According to optB86b-vdW, a bilayer of GaSe-type Ga2SSe (S-Ga-Ga-Se from the bottom) on PtSe2 midway between AbC AbbA and AbC BccB stacking (stacking listed bottom to top, anions in uppercase, layers strained to a common in-plane lattice constant) (remark: not checked against measurements; sensitive to the choice of valence shells) has an energy relative to AbC AbbA stacking of 21.88 meV per unit cell and an interlayer spacing between the facing atomic planes of 3.185 Å.
At the optB86b-vdW level, a bilayer of GaSe-type GaInS2 (S-Ga-In-S from the bottom) on PtSe2 midway between AbC AbbA and AbC BccB stacking (stacking listed bottom to top, anions in uppercase, layers strained to a common in-plane lattice constant) (remark: not checked against measurements; sensitive to the choice of valence shells) shows an energy relative to AbC AbbA stacking of 25.00 meV per unit cell and an interlayer spacing between the facing atomic planes of 3.156 Å.
At the r2SCAN+rVV10 level, a bilayer of GaSe-type Ga2SeTe (Te-Ga-Ga-Se from the bottom) on SnSe2 with its upper layer shifted 7/12 of the cell's long diagonal from AbC CaaC stacking (sites lettered from the bottom, anions in capitals, strained to a common lattice, AbC AbbA is at 1/3) (remark: not checked against measurements; rough, as the gap is nearly or fully closed) shows an energy relative to AbC AbbA stacking of 11.21 meV per unit cell, an interlayer spacing between the facing atomic planes of 3.422 Å and an electrostatic potential step (vacuum above minus below) of -111.0 mV.
According to r2SCAN+rVV10, a bilayer of GaSe-type GaInS2 (S-Ga-In-S from the bottom) on SnSe2 with its upper layer shifted 7/12 of the cell's long diagonal from AbC CaaC stacking (stacking written bottom first, anion sites capitalized, strained to a common cell, AbC AbbA stacking sits at 1/3) (remark: not checked against measurements) has an energy relative to AbC AbbA stacking of 10.15 meV per unit cell, an interlayer spacing between the facing atomic planes of 3.235 Å and an electrostatic potential step (vacuum above minus below) of -317.0 mV.